r2SCAN ΔSCF on r2SCAN+rVV10 geometries predicts that a C atom (in CH3; bonded to 3 H, and to O of the surface) of reacted GaMe3 (split into C2H6Ga (on O) and CH3O (with O from the slab, with no bond to the surface)) on clean Cu2O(111) (θ = 0.81 nm⁻²) (remark: its lab check passed, but had no case like this; another termination may be more stable; the surface is metastable, as it has a lower form; includes a rearrangement of the slab; other products may be lower; less sure, as electrons probably drifted into a level that the hole pulls down) has a C 1s core-level binding energy (CLBE, from the surface's pre-adsorption vacuum level, aligned to one measured peak) of 291.11 eV.
HISS predicts that interstitial H near the interface of Al2O3 on cation-terminated In0.5Ga0.5As(001) (5.1 Å into the amorphous Al2O3 from interface 1, the upper cation-terminated (001) face of In0.5Ga0.5As against Al2O3, bonded to 1 O at charge +1, bonded to 2 Al at charge -1, Fermi level at the VBM of In0.5Ga0.5As, against H2 molecules) (remark: one site in one model; not checked against measurements) has an E^f (q = -1) of 2.81 eV.
transition-state theory on PBEsol with r2SCAN+rVV10's prefactor gives a single Zn adatom on the uncovered wurtzite ZnO(10-10) surface (remark: the same calculation in r2SCAN+rVV10 missed its lab check on barriers) a site-to-site jump frequency per path along the easiest direction at 25 °C of 2.4e+07 s⁻¹, a site-to-site jump frequency per path along the easiest direction at 100 °C of 2.6e+08 s⁻¹, a site-to-site jump frequency per path along the easiest direction at 250 °C of 3.8e+09 s⁻¹ and a site-to-site jump frequency per path along the easiest direction at 400 °C of 1.7e+10 s⁻¹.
r2SCAN on HSE06 geometries predicts that Mg on Hf's site next to a vacancy of O in HfZrO4 in Pc (polar orthorhombic phase, Hf and Zr in alternate (001) planes, charge +1, spin 1/2, on the O site with 2 Hf and 1 Zr at a mean 2.11 Å, about C1 symmetry, nucleus: Hf with 7 O at 2.03 to 2.28 Å, 3.16 Å from the atom with the most spin) (remark: this charge is never the stable one) has a spin-up minus spin-down electron count in the atom's Voronoi cell of -0.004 electrons.
ωB97X-D3(BJ) gives the gas-phase abstraction WOF4 + GeH3 → WOF3 + GeH3F a ΔS of reaction at 1 bar and 298 K of 32.1 J/(mol K) and a ZPE correction to ΔH_rxn of 4.0 kJ/mol.
PBEsol on HSE06 geometries gives a complex of hafnium incorporated on the zirconium sublattice and lanthanum incorporated on the zirconium sublattice (Hf_Zr–La_Zr) in monoclinic zirconia (charge 0, spin 1/2, about C1 symmetry, nucleus: Zr with 7 O at 2.01 to 2.35 Å, 2.12 Å from the atom with the most spin) (remark: a lower, rearranged state exists; the isotropic part is numerically unsure by about 3 MHz; the isotropic part lacks core polarization) a ⁹¹Zr isotropic hyperfine coupling constant of 11.5 MHz.
ωB97M-V//ωB97X-D3(BJ) gives gaseous RhCl3(CO)2 an E_T − E_S of 40.0 kJ/mol.
HSE06 ΔSCF on r2SCAN geometries gives an O atom (neighbours Ga at 1.85 Å (which has 4 O), Ga at 1.93 Å (5 O), Ga at 1.93 Å (5 O); 3.09 Å from the defect) at an O vacancy (charge 0; the missing O was bonded to 3 Ga; nearest metals Ga at 1.6 Å, Ga at 1.7 Å, Ga at 2.3 Å, Ga at 2.9 Å and Ga at 3.1 Å) in amorphous In-Ga-O with In:Ga = 1:2 (remark: not checked against measurements; a learned potential made the glass) an O 1s core-level binding energy shift relative to the O average in the defect-free film of 0.18 eV.
TASK on r2SCAN geometries gives GaAlAs2 (P-4m2) with Cd on 12.5% of the Al sites (1.4×10²¹ cm⁻³) (ordered alloy, periodic array of neutral dopants, at the undoped r2SCAN lattice, no spin-orbit coupling) (remark: not checked against measurements) a hole–dopant scattering potential (rms matrix element × cell volume) for states 0.78 Å⁻¹ apart and 0.23 eV from the band edge of 120 eV Å³.
DFT (r2SCAN) gives an O2 molecule at an interstitial site in amorphous InGaZnO with an In:Ga:Zn ratio of 2:1:3 (remark: a learned potential made the glass; not checked against measurements, and a related check on crystals missed) a standard deviation over sites beside voids of the effective correlation energy U of 0.29 eV.
binary-encounter-Bethe (BEB) theory on G0W0 levels//ωB97X-D3(BJ) gives gaseous Co(MeCp)(chd) (name: (1,3-cyclohexadiene)(methylcyclopentadienyl)cobalt) (remark: not checked against measurements) an electron-impact total ionization cross section (TICS) at 50 eV of 33.1 Å², an electron-impact total ionization cross section (TICS) at 70 eV of 35.2 Å², an electron-impact total ionization cross section (TICS) at 100 eV of 34.6 Å², an electron-impact total ionization cross section (TICS) at 200 eV of 28.2 Å², an electron-impact total ionization cross section (TICS) at 500 eV of 17.0 Å² and an electron-impact total ionization cross section (TICS) at 1000 eV of 10.5 Å².
RPBE gives diffusion of the interstitial F along the Σ5 (310)[001] symmetric tilt grain boundary in L12 Al3Sc (remark: not checked against measurements) an E_seg relative to the same defect in bulk Al3Sc (negative = bound) of -1.29 eV.
LAK on r2SCAN geometries gives an O atom (neighbours Ga at 1.82 Å (which has 4 O), Zn at 1.91 Å (3 O), Zn at 2.04 Å (5 O); 3.03 Å from the defect) at an O vacancy holding one H (charge -1; as H on metal; the missing O was bonded to 3 In and 1 Zn; nearest metals Zn at 2.1 Å, In at 2.3 Å, In at 2.5 Å, In at 2.5 Å and In at 2.8 Å) in a-InGaZnO4 at a low density of 5.53 g/cm³ (remark: such values missed their lab check; a learned potential made the glass; it may ionize in a larger cell; metals trap two of the electrons, and in HSE06 such forms are almost never as stable as charge +1; the sign means little, as η is near 1) a nuclear quadrupole coupling constant C_Q of ¹⁷O of 4.24 MHz and an EFG asymmetry parameter η of 0.94.
HISS predicts that Si_C near the nitrided SiO2/4H-SiC(11-20) interface (6.8 Å into the 4H-SiC from interface 2, at a site bonded to 4 Si, Fermi level at the VBM of 4H-SiC, against Si and graphite) (remark: one site in one model; not checked against measurements) has an E^f (q = +2) of 3.93 eV, an E^f (q = +1) of 3.92 eV and an E^f (q = 0) of 4.37 eV.
r2SCAN ΔSCF on r2SCAN+rVV10 geometries gives a C atom (bonded to 2 H, C and Zn, and to Ni of the surface) of intact adsorbed ZnEt2 on clean NiSi(010) (Pnma setting, b the shortest axis) (θ = 0.44 nm⁻²) (remark: its lab check passed, but had no case like this; the thin slab distorts; the surface is metastable, as it has a lower form; at best metastable, as a reacted form is lower) a BE(C 1s) relative to the Fermi edge with single-line experimental calibration of 283.49 eV.
r2SCAN with semicore states predicts that a Ga atom (bonded to 4 O at 1.85 to 1.87 Å) in a-Ga2O3 (no defects, quench #6) (remark: such values missed their lab check; a learned potential made the glass; the sign means little, as η is near 1) has a ⁷¹Ga quadrupolar coupling constant C_Q of -20.3 MHz.
hybrid DFT (HSE06) predicts that a gallium-on-phosphorus antisite defect (Ga_P) in cubic gallium phosphide (μ_tot(q = 0) = 2 μB, μ_tot(q = -1) = 1 μB) (remark: the spin is unsure) has a transition level ε(0/1-) measured from the VBM of 0.86 eV and a transition level ε(0/1-) measured down from the CBM of 1.40 eV.
LAK on r2SCAN geometries gives a Ga atom (bonded to 4 O; 3.47 Å from the defect) at interstitial H (charge +1; as a hydroxyl; nearest metals Zn at 2.4 Å, Ga at 2.4 Å, Zn at 2.6 Å, In at 2.7 Å and Ga at 2.8 Å) in amorphous In-Ga-Zn oxide (In:Ga:Zn = 1:1:4) (remark: such values missed their lab check; a learned potential made the glass; includes a lasting rearrangement of the glass) a ⁷¹Ga quadrupolar coupling constant C_Q of 16.4 MHz.
hybrid DFT (HSE06) predicts that a complex of lutetium incorporated on the hafnium sublattice and titanium incorporated on the hafnium sublattice (Lu_Hf–Ti_Hf) in monoclinic hafnium oxide (ground-state configuration in each charge state) (remark: not checked against measurements) has an Ω_rel for q = -1 with E_F at the valence-band maximum of 0.9 Å3, a relaxation volume at charge -1, Fermi level at the bottom of the conduction band of 0.9 Å3, a formation energy shift per percent of tensile biaxial (001) strain, q = -1, at E_F = E_V of -7 meV/% and a strain sensitivity of the charged-state formation energy at the VBM, q = -1, uniaxial tensile stress along [100], signed per unit tensile strain of -38 meV/%.
hybrid DFT (HSE06) gives nitrogen vacancy (V_N) in the vicinity of the Al2SiO5/GaN(0001) interface (3.5 Å inside GaN from its N-polar (000-1) interface with Al2SiO5 (interface 2), bonded to 4 Ga) (remark: one site in one model; one charge is only metastable; this method missed its lab check; includes rebonding) a vertical transition level relative to the valence band maximum of GaN, q = 0 → +1 of 2.26 eV, an E_rel (q: 0 → +1, after the vertical transition) of 1.14 eV and a total mass-weighted displacement, +1/0 of 12.7 amu^½ Å.
ωB97M-V//ωB97X-D3(BJ) predicts that e + Fe(CO)3(PF3) → CO + Fe(CO)2(PF3)+ + 2e (dissociative ionization, gas phase) (remark: not checked against measurements; far from the other functionals; a ground state's spin is unsure) has a thermochemical threshold E_th(0 K) of 8.01 eV.
PBEsol on HSE06 geometries gives iron incorporated on the silicon sublattice (Fe_Si) in zinc-blende Si0.5Ge0.5 in F-43m, #216 (an ordered alloy, charge 0, spin 2, about C3v symmetry, nucleus: Ge with 4 Si at 2.39 to 2.40 Å, 6.06 Å from the atom with the most spin, mean of 6 alike) (remark: not a gapped ground state in this method) a spin-up minus spin-down electron count in the atom's Voronoi cell of 0.018 electrons.
rev-vdW-DF2 gives the band of the umbrella of CH3 bonded to C (one mode per cell) at the reacting site after the step O-MoCl4* + AlEt3 → O-MoEtCl3* + AlEt2Cl (earlier: MoCl5 binds at O-H and loses Cl as HCl) on α-cristobalite SiO2(101) surface with 4.9 single silanol groups per nm² (lateral cell size 1.6 nm²) (remark: not checked against measurements; the product may have lower forms) a per-cell infrared absorption intensity for light polarized normal to the surface of 3.9 km/mol.
PBEsol on r2SCAN geometries gives the recoil ejection of F from the surface of initially bare cubic TaN(100), then modified (added F: 10.4 per nm²) (kick along the outward normal to the F atom, which has 1 F-Ta bond to the surface and is outermost, 0.77 nm² cell at 0 K) (remark: not checked against measurements) an energy required to fully detach neutral F without re-optimisation of any atomic positions of 6.12 eV.